Computed values

evGW0@r2SCAN gives Na2ScAgF6 (space group R3) a calculated largest gap near EF of 7.193 eV and a calculated E_gap (HOMO-LUMO) of 7.193 eV. r2SCAN+rVV10 gives Br_Cl in Fr2PtCl6 (space group Fm-3m) (site fraction 1/24) a calculated largest gap near EF of 2.170 eV and a calculated E_gap (HOMO-LUMO) of 2.170 eV.